Crystal, Space group, Case, Method, Remark, Surface energy [J/m²], measured
A-type Y2O3, -, "(0001) facet, 5.9 Å film", PET-OMAD-S (machine-learned potential), -, 0.9, "Y2O3 (cubic, Ia-3): mean surface energy 1.66 J/m² (surface enthalpy)"
TiW, "Cmmm, #65", "(010) facet, 4.5 Å film", PET-OMat-S (machine-learned potential), -, 2.2, -
ordered K0.8Na0.2Cl, "R-3m, #166", "(11-20) facet, 4.4 Å film", PET-OMAD-S (machine-learned potential), -, 0.2, -
CoP2, "P21/c, #14", "(010) facet, 11.1 Å film", PBE, -, 1.6, -
Ge5Si3C2, Cm, "(010) surface, 7.3 Å film", PBE, -, 0.8, -
WGeSi, "I4mm, #107", "(110) facet, 9.2 Å film", PET-OMAD-S (machine-learned potential), -, 1.9, -
PtNiSi2, "Pmc21, #26", "(010) facet, 5.9 Å film", r2SCAN+rVV10+SOC, doubtful: it includes the strain energy of another functional's geometry, 2.5, -
ZrNbC2, R-3m, "(11-20) surface, 9.6 Å film", SevenNet-0 (machine-learned potential), -, 2.8, -
HfIrSi2, "Pmn21, #31", "(100) facet, 8.1 Å film", SevenNet-0 (machine-learned potential), -, 1.0, -
TaNbCN, R-3m, "(11-20) surface, 4.7 Å film", PBEsol, -, 3.1, -
InAl2AsSb2, "P3m1, #156", "(11-20) facet, 6.6 Å film", SevenNet-0 (machine-learned potential), -, 0.4, -
VNiF, R3m, "(11-20) surface, 3.9 Å film", PBE, -, 1.3, -